Formula & Symmetry & Case & Functional & Remark & Result \\
\hline
hexagonal moly disulfide & P6$_{3}$/mmc & polytype 2H, shear plane (0001), shear direction [1$\bar{1}$00], other σ$_{ij}$ = 0 & r2SCAN+rVV10 & - & true shear stress at a shear strain of 1.4% 0.21 GPa; true shear stress at a shear strain of 2.4% 0.37 GPa; true shear stress at a shear strain of 3% 0.42 GPa; true shear stress at a shear strain of 3.5% 0.49 GPa; true shear stress at a shear strain of 4.4% 0.55 GPa; true shear stress at a shear strain of 5.2% 0.57 GPa \\
F_S in a puckered SnS single layer without substrate & - & - & r2SCAN+rVV10 & - & favoured charge state q for E$_{F}$ in the middle of the gap 1 e \\
O interstitial at the coincidence-site interface between NiSi$_{2}$(111) (Si-terminated) and TiN(111) (N-terminated) & - & A = 0.88 nm² per solute, coincidence lattice of 7:12 surface meshes, azimuthal rotation 10.9°, TiN strained by -2.8% and -2.8% & DFT (r2SCAN) & not checked against measurements; an idealized interface, with no sites tried inside the TiN; the fracture surfaces are metastable; the conductor would break within itself first & free-surface segregation energy (interstitial, bulk NiSi$_{2}$ reference, solute on the NiSi$_{2}$ fracture face, negative = binding) -2.95 eV \\
free-standing Hf$_{0.5}$Zr$_{0.5}$O$_{2}$ slab (parent phase: polar orthorhombic Pca21, orientation: (001), cation layers: 6) & - & polar axis c, Hf and Zr in alternating planes, 1×2 cell, with 2 OH⁻ on the positive face and 2 H⁺ on the negative face, doped with 2 Sm for Hf and 1 O vacancy per 53 Å² cell, dopants in the outermost cation layer at the negative face & r2SCAN on r2SCAN+rVV10 geometries & not checked against measurements; includes a lasting rearrangement of the host; sensitive to the arrangement of H & ΔE$_{vac}$(doped) − ΔE$_{vac}$(undoped) with ΔE$_{vac}$ taken as positive minus negative polar face -0.73 eV \\
w-aluminium nitride & - & nearest-neighbor $\mathrm{Y_{Al}}$–$\mathrm{Mg_{Al}}$ pair, charge +1, spin 1, about C1 symmetry, nucleus: N with 2 Al at 1.88 to 1.91 Å, 1 Mg at 2.10 Å and 1 Y at 2.19 Å, with the most spin & hybrid DFT (HSE06) & - & spin-up minus spin-down p occupation in the atom's PAW sphere 0.487 electrons \\
monoclinic gallium sesquioxide & - & nearest-neighbor $\mathrm{Vac_{O}}$–$\mathrm{C_{O}}$ pair, first O site 4-coordinate by Ga, mean 2.01 Å, second O site 3-coordinate by Ga, mean 1.87 Å, spin-only moments 1 μB (charge +3) and 0 μB (charge +2) & DD-r2SCAN & one charge is never the lowest (negative U); the pair isn't bound at some charges; such values missed their lab check & vertical optical emission energy, conduction band to defect, charge +3 before capture 2.25 eV; vertical optical ionization energy, electron to the conduction band, initial charge state +2 4.89 eV \\
ferroelectric orthorhombic hafnium(IV) oxide & - & nearest-neighbor $\mathrm{H_{i}}$–$\mathrm{Al_{Hf}}$ pair, charge -1, spin 1/2, about C1 symmetry, nucleus: O with 1 H at 0.98 Å, 1 Al at 1.95 Å and 2 Hf at 2.37 to 2.40 Å, 2.37 Å from the atom with the most spin & r2SCAN on HSE06 geometries & this charge is never the stable one; the electron may be partly the host's own & ¹⁷O C$_{Q}$ -4.95 MHz; ∫(ρ↑ − ρ↓) dV over the atom's Voronoi cell 0.053 electrons \\
an O vacancy near the interface of SiO2 on relaxed Si0.5Ge0.5(001) & - & 0.0 Å into the amorphous SiO2 from interface 1 & hybrid DFT (HSE06) & one site in one model; shallow levels aren't counted & stable charge from the valence band maximum to the conduction band minimum of Si$_{0.5}$Ge$_{0.5}$ 0.00 e \\